Computed values

NaLa2TaO6 in P21/c, electrons / r2SCAN+SOC / Seebeck coefficient at 600 K and a carrier concentration of 1e+18 cm⁻³: -764 uV/K / Seebeck coefficient at 600 K and a carrier concentration of 1e+19 cm⁻³: -565 uV/K / Seebeck coefficient at 600 K and a carrier concentration of 1e+20 cm⁻³: -367 uV/K / Seebeck coefficient at 600 K and a carrier concentration of 1e+21 cm⁻³: -174 uV/K
AsP$_3$ in Cm, n-type carriers / r2SCAN+SOC (remark: The undoped crystal's own electrons and holes change the coefficient by 10 μV/K or more up to 10¹⁸ per cm³ at 300 K, up to 10²⁰ at 600 K and up to 10²⁰ at 900 K, and the second set's often at heavier doping and lower temperature too. Those values hang on the gap, and on giving electrons and holes the same relaxation time. r2SCAN usually makes a gap too narrow. HSE06 gives these bands a gap of 0.55 eV) / Seebeck coefficient at 600 K and a carrier concentration of 1e+18 cm⁻³: -123 uV/K / Seebeck coefficient at 600 K and a carrier concentration of 1e+19 cm⁻³: -177 uV/K / Seebeck coefficient at 600 K and a carrier concentration of 1e+20 cm⁻³: -216 uV/K / Seebeck coefficient at 600 K and a carrier concentration of 1e+21 cm⁻³: -81 uV/K
K2CdPb in Cmcm, holes / HSE06+SOC / Seebeck coefficient at 600 K and a carrier concentration of 1e+18 cm⁻³: -40 uV/K / Seebeck coefficient at 600 K and a carrier concentration of 1e+19 cm⁻³: 268 uV/K / Seebeck coefficient at 600 K and a carrier concentration of 1e+20 cm⁻³: 306 uV/K / Seebeck coefficient at 600 K and a carrier concentration of 1e+21 cm⁻³: 131 uV/K
AsSe2 in C2, electrons / r2SCAN+SOC (remark: The undoped crystal's own electrons and holes change the coefficient by 10 μV/K or more up to 10¹⁸ per cm³ at 900 K, and the second set's often at heavier doping and lower temperature too. Those values hang on the gap, and on giving electrons and holes the same relaxation time. r2SCAN usually makes a gap too narrow. HSE06 gives these bands a gap of 1.72 eV) / Seebeck coefficient at 600 K and a carrier concentration of 1e+18 cm⁻³: -661 uV/K / Seebeck coefficient at 600 K and a carrier concentration of 1e+19 cm⁻³: -463 uV/K / Seebeck coefficient at 600 K and a carrier concentration of 1e+20 cm⁻³: -269 uV/K / Seebeck coefficient at 600 K and a carrier concentration of 1e+21 cm⁻³: -104 uV/K
La1 Rb1 S2 in R3̄m, holes / HSE06+SOC / Seebeck coefficient at 600 K and a carrier concentration of 1e+18 cm⁻³: 762 uV/K / Seebeck coefficient at 600 K and a carrier concentration of 1e+19 cm⁻³: 564 uV/K / Seebeck coefficient at 600 K and a carrier concentration of 1e+20 cm⁻³: 372 uV/K / Seebeck coefficient at 600 K and a carrier concentration of 1e+21 cm⁻³: 205 uV/K
ordered Ga$_{0.5}$Al$_{1.5}$O$_3$ in R$\bar{3}$, n-type carriers / HSE06+SOC / Seebeck coefficient at 600 K and a carrier concentration of 1e+18 cm⁻³: -459 uV/K / Seebeck coefficient at 600 K and a carrier concentration of 1e+19 cm⁻³: -264 uV/K / Seebeck coefficient at 600 K and a carrier concentration of 1e+20 cm⁻³: -100 uV/K
BiTeO$_4$ in C2, n-type carriers / HSE06+SOC / Seebeck coefficient at 600 K and a carrier concentration of 1e+18 cm⁻³: -622 uV/K / Seebeck coefficient at 600 K and a carrier concentration of 1e+19 cm⁻³: -425 uV/K / Seebeck coefficient at 600 K and a carrier concentration of 1e+20 cm⁻³: -242 uV/K / Seebeck coefficient at 600 K and a carrier concentration of 1e+21 cm⁻³: -102 uV/K
KAuS$_2$O$_8$ in C2/c, mobile holes (h⁺) / r2SCAN+SOC (remark: The holes are so heavy that they may hop rather than move in bands, which the calculation assumes) / Seebeck coefficient at 600 K and a carrier concentration of 1e+18 cm⁻³: 778 uV/K / Seebeck coefficient at 600 K and a carrier concentration of 1e+19 cm⁻³: 579 uV/K / Seebeck coefficient at 600 K and a carrier concentration of 1e+20 cm⁻³: 381 uV/K / Seebeck coefficient at 600 K and a carrier concentration of 1e+21 cm⁻³: 177 uV/K
Ba2Ca2Sb2O in I4/mmm, holes / HSE06+SOC / Seebeck coefficient at 600 K and a carrier concentration of 1e+18 cm⁻³: 456 uV/K / Seebeck coefficient at 600 K and a carrier concentration of 1e+19 cm⁻³: 264 uV/K / Seebeck coefficient at 600 K and a carrier concentration of 1e+20 cm⁻³: 99 uV/K
cesium lithium scandium iodide (Cs$_2$LiScI$_6$) in P$\bar{3}$m1, n-type carriers / r2SCAN+SOC / Seebeck coefficient at 600 K and a carrier concentration of 1e+18 cm⁻³: -731 uV/K / Seebeck coefficient at 600 K and a carrier concentration of 1e+19 cm⁻³: -533 uV/K / Seebeck coefficient at 600 K and a carrier concentration of 1e+20 cm⁻³: -337 uV/K / Seebeck coefficient at 600 K and a carrier concentration of 1e+21 cm⁻³: -155 uV/K
lanthanum molybdenum oxide (La$_2$MoO$_6$) in I$\bar{4}$2m, mobile holes (h⁺) / HSE06+SOC / Seebeck coefficient at 600 K and a carrier concentration of 1e+18 cm⁻³: 809 uV/K / Seebeck coefficient at 600 K and a carrier concentration of 1e+19 cm⁻³: 611 uV/K / Seebeck coefficient at 600 K and a carrier concentration of 1e+20 cm⁻³: 412 uV/K / Seebeck coefficient at 600 K and a carrier concentration of 1e+21 cm⁻³: 213 uV/K
cassiterite (stannic oxide), mobile holes (h⁺) / HSE06+SOC / Seebeck coefficient at 600 K and a carrier concentration of 1e+18 cm⁻³: 641 uV/K / Seebeck coefficient at 600 K and a carrier concentration of 1e+19 cm⁻³: 443 uV/K / Seebeck coefficient at 600 K and a carrier concentration of 1e+20 cm⁻³: 252 uV/K / Seebeck coefficient at 600 K and a carrier concentration of 1e+21 cm⁻³: 103 uV/K
InAlO2 in R-3m, holes / r2SCAN+SOC (remark: The undoped crystal's own electrons and holes change the coefficient by 10 μV/K or more up to 10¹⁸ per cm³ at 300 K, up to 10¹⁹ at 600 K and up to 10¹⁹ at 900 K, and the second set's often at heavier doping and lower temperature too. Those values hang on the gap, and on giving electrons and holes the same relaxation time. r2SCAN usually makes a gap too narrow. HSE06 gives these bands a gap of 0.38 eV) / Seebeck coefficient at 600 K and a carrier concentration of 1e+18 cm⁻³: 172 uV/K / Seebeck coefficient at 600 K and a carrier concentration of 1e+19 cm⁻³: 206 uV/K / Seebeck coefficient at 600 K and a carrier concentration of 1e+20 cm⁻³: 68 uV/K
lanthanum magnesium tantalum nitride (LaMg$_2$TaN$_4$) in Pmn2$_1$, mobile holes (h⁺) / r2SCAN+SOC / Seebeck coefficient at 600 K and a carrier concentration of 1e+18 cm⁻³: 731 uV/K / Seebeck coefficient at 600 K and a carrier concentration of 1e+19 cm⁻³: 532 uV/K / Seebeck coefficient at 600 K and a carrier concentration of 1e+20 cm⁻³: 336 uV/K / Seebeck coefficient at 600 K and a carrier concentration of 1e+21 cm⁻³: 154 uV/K
bismuth(III) sulfate (Bi$_2$(SO$_4$)$_3$) in C2/c, n-type carriers / HSE06+SOC (remark: The electrons are so heavy that they may hop rather than move in bands, which the calculation assumes) / Seebeck coefficient at 600 K and a carrier concentration of 1e+18 cm⁻³: -765 uV/K / Seebeck coefficient at 600 K and a carrier concentration of 1e+19 cm⁻³: -566 uV/K / Seebeck coefficient at 600 K and a carrier concentration of 1e+20 cm⁻³: -368 uV/K / Seebeck coefficient at 600 K and a carrier concentration of 1e+21 cm⁻³: -173 uV/K
ordered Cs$_{0.5}$K$_{0.5}$ClO$_4$ in R$\bar{3}$m, mobile holes (h⁺) / r2SCAN+SOC (remark: The holes are so heavy that they may hop rather than move in bands, which the calculation assumes) / Seebeck coefficient at 600 K and a carrier concentration of 1e+18 cm⁻³: 896 uV/K / Seebeck coefficient at 600 K and a carrier concentration of 1e+19 cm⁻³: 698 uV/K / Seebeck coefficient at 600 K and a carrier concentration of 1e+20 cm⁻³: 499 uV/K / Seebeck coefficient at 600 K and a carrier concentration of 1e+21 cm⁻³: 301 uV/K